PBEsol+U predicts that Ir substituting for Cd in CdCN2 (space group R-3m) (1 in 8) (remark: doubtful) has a net magnetic moment of the simulation cell (spin only) of 0.015 Bohr magnetons and a highest spin moment of any atom of 0.005 Bohr magnetons.
mBEEF gives S substituting for O (2-fold site) in MgVO3 (space group Cmcm) (1 in 24) a net magnetic moment of the simulation cell (spin only) of 8 Bohr magnetons and a highest spin moment of any atom of 1.163 Bohr magnetons.
r²SCAN gives substitutional rhenium on the gallium site (Re_Ga) in delafossite CuGaO₂ (space group R3̄m) (Re doping level: 7.69%) (remark: doubtful: the moment doesn't fit the electron count, so bands are partly filled on this k-mesh) a net magnetic moment of the simulation cell (spin only) of 2.518 Bohr magnetons and a highest spin moment of any atom of 1.496 Bohr magnetons.
r2SCAN+D3(BJ) predicts that substitutional bismuth on the sulfur site (Bi_S) (site 1 of 2) in SrCa₅S₆ (space group C2/m) (1 out of 18) has a net magnetic moment of the simulation cell (spin only) of 1 Bohr magnetons and a highest spin moment of any atom of 0.425 Bohr magnetons.
PBEsol+SOC gives substitutional iron on the copper site (Fe_Cu) in chalcopyrite CuAlSe₂ (space group I4̄2d) (1 out of 8) a net magnetic moment of the simulation cell (spin only) of 3.064 Bohr magnetons, a highest spin moment of any atom of 2.661 Bohr magnetons and a maximum on-site orbital magnetic moment (absolute value) of 0.130 Bohr magnetons.
r2SCAN+rVV10 gives substitutional nitrogen on the sulfur site (N_S) (next to 1 Be and 3 Zn) in BeCdZn₂S₄ (space group R3m) (1 out of 16) (remark: doubtful) a net magnetic moment of the simulation cell (spin only) of 0.199 Bohr magnetons and a highest spin moment of any atom of 0.026 Bohr magnetons.
r2SCAN+rVV10 gives Zn substituting for Ni in wolframite-type NiMoO4 (space group P2/c) (1 in 4) (remark: not the ground state) a net magnetic moment of the simulation cell (spin only) of 6 Bohr magnetons and a highest spin moment of any atom of 1.653 Bohr magnetons.
r²SCAN gives a neutral Si vacancy (site 1 of 5) in SnSi5C6 (space group Cm) (36-atom cell) (remark: doubtful: the run may have ended in a false, metastable or unconverged electronic or spin state) a net magnetic moment of the simulation cell (spin only) of 2 Bohr magnetons and a highest spin moment of any atom of 0.374 Bohr magnetons.
GGA-PBEsol gives substitutional sodium on the barium site (Na_Ba) in Ba₃NiO₄ (space group R3̄c) (1 out of 12) a net magnetic moment of the simulation cell (spin only) of 9 Bohr magnetons and a highest spin moment of any atom of 1.360 Bohr magnetons.
SOGGA11 gives neutral interstitial potassium (Kᵢ) in KCdSbCl₆ (space group P312) (27-atom supercell) a net magnetic moment of the simulation cell (spin only) of 1 Bohr magnetons and a highest spin moment of any atom of 0.297 Bohr magnetons.
DFT-LDA gives substitutional bromine on the oxygen site (Br_O) (4-fold site) in BaSiP₂O₈ (space group C2/m) (1 out of 24) a net magnetic moment of the simulation cell (spin only) of 1 Bohr magnetons and a highest spin moment of any atom of 0.268 Bohr magnetons.
DFT-LDA gives Sb substituting for Te in Ca4BiTe2Br (space group I4/mmm) (1 in 10) (remark: doubtful) a net magnetic moment of the simulation cell (spin only) of 0.000 Bohr magnetons and a highest spin moment of any atom of 0.000 Bohr magnetons.
DFT-LDA gives substitutional germanium on the niobium site (Ge_Nb) in monoclinic fergusonite LuNbO₄ (1 out of 4) a net magnetic moment of the simulation cell (spin only) of 0.958 Bohr magnetons and a highest spin moment of any atom of 0.143 Bohr magnetons.
MS1 gives neutral nickel on the titanium site (Ni_Ti) in BaTiNiAs₂ (space group I4̄m2) (25-atom supercell) (remark: doubtful: the moment doesn't fit the electron count, so bands are partly filled on this k-mesh) a net magnetic moment of the simulation cell (spin only) of 2.962 Bohr magnetons and a highest spin moment of any atom of 0.619 Bohr magnetons.
r²SCAN gives substitutional nitrogen on the oxygen site (N_O) in FrNbOBr₄ (space group C2) (1 out of 5) a net magnetic moment of the simulation cell (spin only) of 1 Bohr magnetons and a highest spin moment of any atom of 0.490 Bohr magnetons.
MGGAC gives a neutral H interstitial in LaPbSbO6 (space group P312) (27-atom cell) a net magnetic moment of the simulation cell (spin only) of 0.998 Bohr magnetons and a highest spin moment of any atom of 0.324 Bohr magnetons.
HISS predicts that substitutional nitrogen on the sulfur site (N_S) (next to 1 Hf and 2 V) in a sheet of Hf₂VS₄Te₂ (1 out of 12) has a net magnetic moment of the simulation cell (spin only) of 4 Bohr magnetons and a highest spin moment of any atom of 1.826 Bohr magnetons.
HSE predicts that a neutral samarium vacancy (V_Sm) in SmSF (space group P4/nmm) (24-atom supercell) has a net magnetic moment of the simulation cell (spin only) of 32.01 Bohr magnetons and a highest spin moment of any atom of 4.946 Bohr magnetons.
EV93 gives substitutional rhodium on the magnesium site (Rh_Mg) in antifluorite Mg₂C (Rh doping level: 3.85%) (remark: doubtful: the cell's symmetry or starting geometry may have kept it from a lower structure) a net magnetic moment of the simulation cell (spin only) of 2.997 Bohr magnetons and a highest spin moment of any atom of 1.136 Bohr magnetons.
LDA+U gives a neutral O vacancy (5-fold site) in K2BaMnV2O8 (space group P-3m1) (28-atom cell) a net magnetic moment of the simulation cell (spin only) of 10 Bohr magnetons and a highest spin moment of any atom of 4.559 Bohr magnetons.
r²SCAN gives a neutral Sb-on-In antisite (site 3 of 6) in In6Ga2As7Sb (space group Cm) (48-atom cell) (remark: doubtful) a net magnetic moment of the simulation cell (spin only) of 0.444 Bohr magnetons and a highest spin moment of any atom of 0.062 Bohr magnetons.
r²SCAN gives substitutional hafnium on the tantalum site (Hf_Ta) (site 2 of 2) in SrTa₄O₁₁ (space group P6₃22) (1 out of 8) a net magnetic moment of the simulation cell (spin only) of 1 Bohr magnetons and a highest spin moment of any atom of 0.411 Bohr magnetons.
GGA-PBEsol predicts that substitutional rhenium on the silicon site (Re_Si) in low quartz (SiO₂) (1 out of 9) has a net magnetic moment of the simulation cell (spin only) of 1 Bohr magnetons.
mBJ predicts that substitutional boron on the carbon site (B_C) in Na₂MgC₂O₆ (space group R3̄) (1 out of 8) has a net magnetic moment of the simulation cell (spin only) of 1 Bohr magnetons and a highest spin moment of any atom of 0.343 Bohr magnetons.
sX-LDA predicts that substitutional lead on the gallium site (Pb_Ga) (site 2 of 4) in In₂Ga₄P₅As (space group P3m1) (1 out of 16) (remark: doubtful) has a net magnetic moment of the simulation cell (spin only) of 0.000 Bohr magnetons and a highest spin moment of any atom of 0.000 Bohr magnetons.
MGGAC gives substitutional calcium on the magnesium site (Ca_Mg) in MgCe₂Cu₂ (space group P4/mbm) (1 out of 6) (remark: doubtful: the cells may be in different spin or electronic states, so their differences needn't come from the stated change) a net magnetic moment of the simulation cell (spin only) of 13.71 Bohr magnetons and a highest spin moment of any atom of 1.036 Bohr magnetons.
r²SCAN predicts that Ni substituting for Al in zinc-blende AlAs (space group F-43m) (1 in 16) has a net magnetic moment of the simulation cell (spin only) of 3 Bohr magnetons and a highest spin moment of any atom of 1.336 Bohr magnetons.
PBEsol+SOC predicts that a neutral iodine vacancy (Vac_I) in ZrVI₆ (space group P3̄1m) (24-atom supercell) (remark: not the ground state) has a net magnetic moment of the simulation cell (spin only) of 7.998 Bohr magnetons, a highest spin moment of any atom of 2.475 Bohr magnetons and a maximum on-site orbital magnetic moment (absolute value) of 0.047 Bohr magnetons.
r²SCAN predicts that a neutral copper vacancy (V_Cu) (next to 6 Cu and 8 Ti) in Ti₄MoCu₃ (space group P4/mmm) (32-atom supercell) (remark: doubtful) has a net magnetic moment of the simulation cell (spin only) of 10.05 Bohr magnetons.
MGGAC gives substitutional silver on the calcium site (Ag_Ca) in CaPbHf₂O₆ (space group Imm2) (1 out of 4) (remark: doubtful: the moment doesn't fit the electron count, so bands are partly filled on this k-mesh) a net magnetic moment of the simulation cell (spin only) of 0.834 Bohr magnetons and a highest spin moment of any atom of 0.085 Bohr magnetons.
mBEEF predicts that Ti substituting for Sr in rock-salt SrO (space group Fm-3m) (1 in 16) has a net magnetic moment of the simulation cell (spin only) of 2 Bohr magnetons and a highest spin moment of any atom of 1.554 Bohr magnetons.
HSE predicts that a neutral nickel vacancy (V_Ni) (site 2 of 3) in SrLa₂Ni₉ (space group R3̄m) (36-atom supercell) (remark: doubtful) has a net magnetic moment of the simulation cell (spin only) of 10.19 Bohr magnetons.